Relaxed structures from a DFT study of Zr(NMe2)4 adsorbed on a free monolayer of h-BN

They can include metastable forms and reference structures, such as a clean host or a free molecule. Learned potentials proposed many of the starting structures, and made any amorphous part.

A slab (B25C8H24N29Zr), relaxed in r2SCAN+rVV10 with the first atom held:
87
Lattice="12.5026 0 0 -6.2513 10.8276 0 0 0 24" pbc="T T F"
B 0 1.444 5.028
N 1.25 0.722 5.038
N 3.751 0.723 5.035
N 6.251 0.723 5.037
N 8.752 0.723 5.022
N 11.252 0.722 5.011
B 2.5 1.444 5.039
B 5.001 1.445 5.036
B 7.502 1.445 5.033
B 10.002 1.446 5.007
N -0.001 2.888 5.04
N 2.5 2.888 5.037
N 5.001 2.889 5.033
N 7.502 2.888 5.039
N 10.002 2.888 4.996
B -1.253 3.611 5.03
B 1.249 3.61 5.04
B 3.75 3.61 5.022
B 6.253 3.612 5.028
B 8.753 3.61 5.031
N -1.251 5.054 5.037
N 1.249 5.053 5.038
N 3.75 5.053 5.005
N 6.25 5.054 5.001
N 8.751 5.054 5.041
B -2.501 5.776 5.029
B -0.002 5.775 5.033
B 2.5 5.775 5.023
B 5.001 5.775 5.005
B 7.501 5.775 5.028
N -2.501 7.219 4.991
N -0.001 7.219 5.021
N 2.5 7.219 5.027
N 5 7.219 5.022
N 7.501 7.219 5.028
B -3.75 7.938 5.021
B -1.252 7.94 5.002
B 1.249 7.941 5.026
B 3.75 7.941 5.026
B 6.252 7.94 5.029
N -3.751 9.383 5.03
N -1.25 9.385 5.004
N 1.25 9.385 5.027
N 3.751 9.384 5.027
N 6.251 9.384 5.036
B -5.001 10.106 5.036
B -2.501 10.106 5.021
B 0 10.106 5.022
B 2.5 10.107 5.026
B 5.001 10.107 5.025
H 11.01 2.023 7.54
H 4.867 4.508 7.489
H -2.288 8.584 7.492
H 9.267 1.929 7.796
H -1.362 7.123 7.842
H 6.279 2.432 7.879
H 5.571 6.075 7.897
H -4.803 8.522 7.874
H -0.314 4.179 8.056
C 10.199 2.303 8.227
C 5.454 5.047 8.245
C -2.166 7.763 8.213
N 10.146 3.732 8.424
N -3.389 7.016 8.377
N 6.739 4.425 8.462
C -4.502 7.88 8.717
C 6.605 3.011 8.756
C -1.07 4.242 8.855
Zr 8.639 5.076 8.881
H 7.117 7.289 8.998
H 7.563 2.585 9.085
H -1.138 5.301 9.138
H 10.382 1.763 9.171
H 4.852 5.063 9.167
H -1.834 8.222 9.159
H 5.882 2.826 9.565
H -4.272 8.53 9.574
H -0.68 3.701 9.731
N 8.603 5.224 10.948
H -2.194 6.455 10.98
H 6.887 4.07 11.308
C -2.894 5.973 11.668
C 7.659 4.615 11.855
H -2.307 5.335 12.347
H -3.344 6.768 12.284
H 8.146 3.908 12.546
H 7.152 5.369 12.479

A slab (B25C8H24N29Zr), relaxed in r2SCAN+rVV10 with the first atom held:
87
Lattice="12.5026 0 0 -6.2513 10.8276 0 0 0 24" pbc="T T F"
B 0 1.444 5.028
N 1.252 0.724 4.996
N 11.253 0.723 5.048
B 2.504 1.447 5.044
B 6.25 7.937 5.015
N -3.75 9.384 5.023
N 6.251 9.383 4.972
B -5 10.106 4.988
B 5.001 10.107 5.019
N 3.752 0.726 5.102
B 10.001 1.446 5.134
N 0.002 2.889 5.069
N 2.505 2.892 5.074
B -1.254 3.609 5.125
B 1.256 3.611 5.088
N 1.254 5.055 5.15
B 0 5.776 5.147
N -2.502 7.219 5.127
N 5.001 7.214 5.051
N 7.499 7.216 5.08
B -3.753 7.939 5.067
B -1.252 7.943 5.138
B 3.754 7.938 5.096
N -1.251 9.387 5.135
N 3.751 9.383 5.073
B -2.5 10.11 5.078
B 2.5 10.111 5.136
N 8.752 0.725 5.179
N 10.001 2.888 5.175
N -1.25 5.053 5.151
B -2.508 5.772 5.176
B 2.5 5.777 5.243
N 0 7.22 5.169
N 2.502 7.218 5.183
B 1.25 7.944 5.167
N 1.251 9.387 5.168
B 0 10.116 5.184
N 6.25 0.726 5.271
B 4.997 1.456 5.266
B 7.505 1.461 5.316
B 3.755 3.591 5.302
B 8.74 3.6 5.314
N 8.749 5.054 5.271
B 5.02 5.784 5.292
B 7.491 5.774 5.265
N 3.753 5.056 5.413
N 4.976 2.877 5.465
N 7.516 2.881 5.496
N 6.249 5.085 5.478
B 6.245 3.611 5.896
H 1.679 2.088 7.543
H 5.172 8.661 7.534
N 6.16 3.643 7.582
H 6.334 7.335 7.594
H 5.373 1.684 7.75
H 0.403 4.073 7.77
H 8.243 3.918 7.876
H 7.304 5.412 7.86
H 7.122 1.792 7.957
H 3.333 2.013 8.142
C 5.49 7.787 8.118
C 6.171 2.295 8.17
N 2.453 3.928 8.231
C 7.293 4.37 8.184
Zr 4.307 4.81 8.225
H 1.171 5.601 8.173
C 2.359 2.486 8.307
N 4.412 6.843 8.288
H 2.755 8.167 8.33
C 1.153 4.539 8.423
C 3.281 7.442 8.968
H 5.85 8.162 9.09
H 1.985 2.148 9.286
H 6.048 2.351 9.255
H 7.231 4.337 9.273
H 2.555 6.681 9.272
H 0.799 4.432 9.46
H 3.598 7.96 9.885
N 4.732 4.572 10.235
H 5.874 6.33 10.42
H 3.704 2.751 10.487
C 5.497 5.509 11.03
C 4.253 3.491 11.069
H 6.362 5.022 11.509
H 5.083 2.971 11.571
H 4.889 5.938 11.842
H 3.583 3.858 11.861

A slab (B25C8H24N29Zr), relaxed in r2SCAN+rVV10 with the first atom held:
87
Lattice="12.5026 0 0 -6.2513 10.8276 0 0 0 24" pbc="T T F"
B 0 1.444 5.028
N 1.25 0.721 5.026
N 3.751 0.721 5.032
N 6.252 0.721 5.041
N 8.752 0.721 5.041
N 11.253 0.721 5.026
B 2.501 1.443 5.024
B 5.001 1.443 5.03
B 7.502 1.443 5.042
B 10.003 1.443 5.039
N 0 2.887 5.031
N 2.501 2.886 5.01
N 5.002 2.886 5.012
N 7.502 2.886 5.04
N 10.002 2.886 5.047
B -1.25 3.609 5.041
B 1.251 3.609 5.016
B 3.751 3.609 5.003
B 6.252 3.609 5.022
B 8.752 3.608 5.045
N -1.25 5.052 5.042
N 1.251 5.052 5.01
N 3.751 5.051 4.994
N 6.252 5.052 5.017
N 8.752 5.052 5.044
B -2.5 5.774 5.045
B 0.001 5.773 5.03
B 2.502 5.773 5.006
B 5.001 5.774 5.008
B 7.501 5.774 5.029
N -2.5 7.217 5.043
N 0.001 7.217 5.035
N 2.501 7.217 5.01
N 5.002 7.217 5.001
N 7.502 7.217 5.021
B -3.751 7.939 5.031
B -1.25 7.939 5.042
B 1.251 7.939 5.022
B 3.753 7.938 5.008
B 6.251 7.939 5.014
N -3.751 9.383 5.029
N -1.25 9.383 5.045
N 1.251 9.383 5.027
N 3.751 9.383 5.018
N 6.252 9.383 5.008
B -5.001 10.105 5.021
B -2.5 10.105 5.038
B 0.001 10.104 5.039
B 2.501 10.105 5.027
B 5.002 10.104 5.019
H 5.062 4.204 7.542
H 2.599 4.441 7.496
H 2.67 8.479 7.526
H 7.49 8.535 7.573
H 5.991 10.499 7.582
H 0.99 8.395 8.064
H 1.88 9.932 8.145
C 1.97 8.844 8.296
C 5.029 4.677 8.534
C 2.655 4.952 8.468
H 1.835 5.674 8.513
C 7.066 8.271 8.553
C 5.599 10.157 8.552
H 4.557 10.483 8.624
H 5.991 5.178 8.687
N 3.93 5.61 8.655
H 7.135 7.182 8.652
N 5.699 8.721 8.694
H 2.474 4.186 9.24
H 4.959 3.866 9.277
H -4.78 8.714 9.319
H 6.171 10.687 9.33
Zr 4.218 7.493 9.47
N 2.443 8.501 9.618
H 0.562 8.536 10.579
C 1.573 8.962 10.67
H 1.462 10.057 10.656
N 4.868 7.077 11.375
H 3.948 5.195 11.49
H 1.975 8.674 11.642
H 5.959 8.86 11.576
C 4.589 5.848 12.087
C 5.739 7.948 12.136
H 5.512 5.294 12.319
H 6.697 7.459 12.372
H 4.08 6.04 13.043
H 5.283 8.242 13.093

A slab (B25C8H24N29Zr), relaxed in r2SCAN+rVV10 with the first atom held:
87
Lattice="12.5026 0 0 -6.2513 10.8276 0 0 0 24" pbc="T T F"
B 0 1.444 5.028
N 3.746 0.723 4.749
N 6.246 0.723 4.722
B 4.997 1.445 4.726
N 4.994 2.889 4.718
B 3.741 3.609 4.738
B 6.249 3.61 4.741
N 3.742 5.053 4.721
N 6.245 5.054 4.744
B 4.995 5.776 4.711
N -0.007 7.213 4.749
N 2.493 7.216 4.714
N 4.995 7.221 4.698
N 7.496 7.22 4.737
B -3.754 7.939 4.73
B -1.256 7.937 4.733
B 1.241 7.938 4.713
B 3.744 7.943 4.689
B 6.246 7.944 4.703
N -3.757 9.386 4.723
N -1.255 9.383 4.711
N 1.245 9.385 4.698
N 3.747 9.39 4.693
N 6.245 9.391 4.711
B -5.006 10.111 4.749
B -2.505 10.106 4.726
B -0.005 10.106 4.708
B 2.496 10.113 4.713
B 4.997 10.122 4.744
N 1.247 0.726 4.845
N 8.749 0.727 4.777
B 2.498 1.445 4.811
B 7.498 1.446 4.761
N 2.492 2.888 4.819
N 7.497 2.888 4.787
B 2.488 5.77 4.771
B 7.502 5.772 4.783
N -2.505 7.216 4.755
N 11.25 0.733 4.887
B 9.995 1.464 4.924
B 8.756 3.6 4.924
N 1.243 5.046 4.928
N 8.746 5.053 4.891
B -2.493 5.768 4.882
B -0.023 5.766 4.893
B 1.248 3.598 5.032
N -1.256 5.062 5.035
N 9.981 2.88 5.12
N 0.035 2.864 5.373
B -1.298 3.646 5.58
H 4.354 10.089 7.212
N -1.393 3.775 7.283
H 2.479 4.717 7.296
H 3.913 3.693 7.395
H -1.229 5.897 7.409
H 6.593 9.199 7.39
H 9.253 2.801 7.548
H 0.303 5.044 7.466
H 9.159 4.564 7.571
C -0.742 4.995 7.793
H -4.57 10.262 7.813
N 12.284 0.326 7.937
H 10.238 0.834 7.91
C 9.768 3.704 7.875
C 2.984 3.972 7.912
Zr 0.17 2.332 8.018
C 4.637 10.782 8.014
N 2.143 2.826 8.144
C -5.6 10.004 8.068
H 3.647 1.354 8.423
H 3.276 4.452 8.86
H -0.771 5.014 8.885
C 2.817 1.834 8.961
H 9.84 3.7 8.966
H 4.39 10.301 8.973
H 6.892 9.596 9.091
H 2.125 1.043 9.276
H 3.219 2.282 9.882
N -0.251 2.694 10.02
H 10.64 1.348 10.196
H 1.256 4.139 10.271
C 11.223 2.043 10.801
C 0.46 3.652 10.838
H 10.52 2.771 11.238
H -0.209 4.44 11.224
H -0.851 1.474 11.642
H 0.917 3.171 11.718
